First-principles data

Task: estimate the optB88-vdW result for Ga2AlSbO7 [Cm] (remark: doubtful: it includes the strain energy of another functional's geometry).
Answer: E_f -1.97 eV atom⁻¹

Q: What does HSE06 hybrid DFT give for RbAsCl3F [P1] (remark: without LO-TO splitting)?
A: The highest-frequency Γ mode without LO–TO splitting is 642 cm-1.